Compound & Theory & Remark & Interior Al 2p3/2 XPS peak position (ca. 6 Å deep) on a vacuum-referenced binding-energy scale calibrated with one measured line [eV] \\
\hline
fluorinated α-Al2O3(1-102), with 8.2 terminal F and 8.2 bridging F per nm² & PBEsol ΔSCF on r²SCAN+rVV10 geometries & its lab check passed, but had no case like this; the surface is metastable, as it has a lower form; its calibration, in a metal, may not carry over & 83.84 \\